We ran PET-OMat-S+D3(BJ) (machine-learned potential) on a free-standing 2D crystal of tetragonal lead tetrafluoride [#139] (2-layer) and found that its cleavage energy E_cl is 0.36 J/m^2.
We ran DFT (r2SCAN) on the (11-20) face of trigonal TaVC [#156] (6.0 Å thick film) (remark: doubtful: it includes the strain energy of another functional's geometry) and found that its γ_surf is 3.64 J/m^2.
When I_Se (site 3 of 5) in trigonal ordered WSe1.25Te0.75 [#156] (6.67% I doping) is calculated with PBE+D3(BJ), the length of lattice vector a is 3.366 Å, the unit cell dimension c is 26.49 Å, the average of the 3 shortest interatomic distances from the doping site is 2.787 Å and the ΔV_atom/V_atom is 1.081 %.
We ran PBE+D3(BJ) on a free-standing 2D crystal of 1T-tantalum disulfide [#164] (4-layer) and found that its mean NN distance is 2.468 Å, its distance between the outermost atomic planes is 20.48 Å and its average interlayer spacing is 5.795 Å.